Simulation summary

We ran HSE on Nb3Co2Ge4 (C2/m) and found that its magnetic moment is 0.23 μ_B/atom.